DFT results

Within WC, a neutral sulfur vacancy (V_S) (next to 1 Au and 3 Cr) in gold chromium gallium sulfide (AuCr₄GaS₈) (F-43m) (28-atom supercell) (remark: not the ground state; doubtful: the moment doesn't fit the electron count, so bands are partly filled on this k-mesh) is found to have a net spin magnetic moment per cell of 25.19 μ_B and a maximum site-projected spin moment of 3.471 μ_B.

Within HSE06, a neutral hydrogen interstitial defect (Hᵢ) in lithium hexafluorohafnate (Li₂HfF₆) (P-31m) (27-atom supercell) is found to have a net spin magnetic moment per cell of 1 μ_B.

Within r2SCAN+rVV10, Sn substituting for B in Be2H4BNO3F2 (R3) (1 in 4) is found to have a net spin magnetic moment per cell of 1 μ_B and a maximum site-projected spin moment of 0.147 μ_B.

Gold on the zinc site (Au_Zn) (site 3 of 5) in Mg1 S5 Se1 Zn5 (Pm) (1 in every 20 substituted) was studied in r2SCAN+D4, where its net spin magnetic moment per cell equals 1 μ_B and its maximum site-projected spin moment equals 0.250 μ_B.

Within AM05, a neutral lead vacancy (V_Pb) (site 2 of 3) in Pb6 S5 Te1 (P-3m1) (36-atom supercell) (remark: doubtful: the moment doesn't fit the electron count, so bands are partly filled on this k-mesh) is found to have a net spin magnetic moment per cell of 1.503 μ_B and a maximum site-projected spin moment of 0.080 μ_B.

Iodine on the sulfur site (I_S) (site 2 of 3) in enargite-type copper thiophosphate (1 in every 16 substituted) was studied in TASK, where its net spin magnetic moment per cell equals 1 μ_B and its maximum site-projected spin moment equals 0.196 μ_B.

Within TASK, phosphorus on the selenium site (P_Se) in sodium hydrogen selenide (NaHSe) (Ama2) (1 in every 16 substituted) is found to have a net spin magnetic moment per cell of 0.998 μ_B and a maximum site-projected spin moment of 0.393 μ_B.

Within MS-B86bl, gallium on the silicon site (Ga_Si) in silica (SiO₂) (I-42d) (1 in every 16 substituted) is found to have a net spin magnetic moment per cell of 1 μ_B and a maximum site-projected spin moment of 0.130 μ_B.

Selenium on the nitrogen site (Se_N) (site 2 of 2) in Ag1 Au1 C4 N4 (P2/c) (1 in every 16 substituted) was studied in AM05, where its net spin magnetic moment per cell equals 1 μ_B and its maximum site-projected spin moment equals 0.220 μ_B.

Within HSE06, Mn substituting for Ti (3-fold site) in Hf2Ti3N4 (P-3m1) (1 in 12) (remark: doubtful) is found to have a net spin magnetic moment per cell of 1.663 μ_B.

Within mTASK, Zr substituting for Mo in scheelite-type BaMoO4 (I41/a) (1 in 4) is found to have a net spin magnetic moment per cell of 1.999 μ_B and a maximum site-projected spin moment of 0.752 μ_B.

Carbon on the oxygen site (C_O) (3-fold site) in M-yttrium tantalate (C2/c) (x_C = 12.5%) was studied in BEEF-vdW, where its net spin magnetic moment per cell equals 2 μ_B and its maximum site-projected spin moment equals 0.698 μ_B.

Within r2SCAN, a neutral Li interstitial in PbVAsO6 (P312) (27-atom cell) is found to have a net spin magnetic moment per cell of 1 μ_B and a maximum site-projected spin moment of 0.312 μ_B.

La substituting for Ba (site 3 of 3) in Ba3Y4O9 (R3) (16.7% La) was studied in r2SCAN+D3(BJ), where its net spin magnetic moment per cell equals 1 μ_B and its maximum site-projected spin moment equals 0.085 μ_B.

Within r2SCAN+D3(BJ)-ATM, a neutral gallium vacancy (V_Ga) (site 1 of 2) in scandium gallium aluminum nitride (Sc₃Ga₂Al₃N₈) (P3m1) (64-atom supercell) is found to have a net spin magnetic moment per cell of 3 μ_B and a maximum site-projected spin moment of 0.658 μ_B.

Within r2SCAN, Ag substituting for Si in HfGe2SiO8 (Pm) (1 in 4) is found to have a net spin magnetic moment per cell of 1 μ_B and a maximum site-projected spin moment of 0.290 μ_B.

Within r2SCAN, scandium on the chromium site (Sc_Cr) in chromium manganese oxide (CrMnO₄) (Cmcm) (1 in every 6 substituted) (remark: not the ground state) is found to have a net spin magnetic moment per cell of 27 μ_B and a maximum site-projected spin moment of 3.703 μ_B.

A neutral H interstitial in Cu3VSe4 (P-43m) (32-atom cell) was studied in LDA, where its net spin magnetic moment per cell equals 0.998 μ_B and its maximum site-projected spin moment equals 0.639 μ_B.

Within r2SCAN, palladium on the lithium site (Pd_Li) (3-fold site) in anticotunnite lithium oxide (x_Pd = 12.5%) is found to have a net spin magnetic moment per cell of 1 μ_B and a maximum site-projected spin moment of 0.680 μ_B.

Within r2SCAN, Cs substituting for Ba (site 1 of 2) in KBa2TlI6 (R3) (1 in 8) is found to have a net spin magnetic moment per cell of 1 μ_B and a maximum site-projected spin moment of 0.230 μ_B.

Germanium on the phosphorus site (Ge_P) (site 2 of 3) in Al5 As1 P3 Sb1 (R3m) (1 in every 12 substituted) was studied in r2SCAN (remark: doubtful: the moment doesn't fit the electron count, so bands are partly filled on this k-mesh), where its net spin magnetic moment per cell equals 0.556 μ_B and its maximum site-projected spin moment equals 0.049 μ_B.

Within LDA, a neutral phosphorus vacancy (V_P) (site 4 of 4) in indium aluminum phosphide (InAl₂P₃) (R3) (48-atom supercell) is found to have a net spin magnetic moment per cell of 1 μ_B and a maximum site-projected spin moment of 0.187 μ_B.

Within r2SCAN, platinum on the lithium site (Pt_Li) in Cs2 Li1 O4 P1 (Cmc2₁) (1 in every 4 substituted) is found to have a net spin magnetic moment per cell of 1 μ_B and a maximum site-projected spin moment of 0.567 μ_B.

Within HSE06, magnesium on the indium site (Mg_In) (next to 1 P and 3 Sb) in Al3 In2 P3 Sb2 (R3m) (1 in every 8 substituted) (remark: doubtful) is found to have a net spin magnetic moment per cell of 0.000 μ_B and a maximum site-projected spin moment of 0.000 μ_B.

Within r2SCAN+rVV10, a neutral Co-on-Fe antisite in Fe2Co3Ge (P-3m1) (36-atom cell) is found to have a net spin magnetic moment per cell of 62.98 μ_B and a maximum site-projected spin moment of 3.129 μ_B.

Silicon on the selenium site (Si_Se) in bismuth oxyselenide (Bi₂O₂Se) (I4/mmm) (1 in every 5 substituted) was studied in vdW-DF2, where its net spin magnetic moment per cell equals 1.997 μ_B.

Tungsten on the cadmium site (W_Cd) in zinc-blende cadmium telluride (1 in every 16 substituted) was studied in CAM-B3LYP (remark: doubtful: the k-mesh, or the interpolation on it, may be too coarse), where its net spin magnetic moment per cell equals 2 μ_B and its maximum site-projected spin moment equals 1.516 μ_B.

Silicon on the boron site (Si_B) (site 2 of 2) in beta-copper tetraborate (1 in every 16 substituted) was studied in SOGGA, where its net spin magnetic moment per cell equals 2.999 μ_B and its maximum site-projected spin moment equals 0.544 μ_B.

Se substituting for Br (site 1 of 3) in K2CuBr3 (Pnma) (1 in 24) was studied in PBEsol, where its net spin magnetic moment per cell equals 1 μ_B and its maximum site-projected spin moment equals 0.242 μ_B.

Cu substituting for Mg in MgZn3SSe3 (Cm) (1 in 4) was studied in AM05 (remark: doubtful), where its net spin magnetic moment per cell equals 0.461 μ_B and its maximum site-projected spin moment equals 0.148 μ_B.

As substituting for Te in CdGa2Se2Te2 (C2) (1 in 10) was studied in PBEsol, where its net spin magnetic moment per cell equals 0.926 μ_B and its maximum site-projected spin moment equals 0.251 μ_B.

A neutral barium vacancy (V_Ba) in Ba1 C1 F2 Mn1 O3 (P6₃/m) (48-atom supercell) was studied in GAM, where its net spin magnetic moment per cell equals 28 μ_B.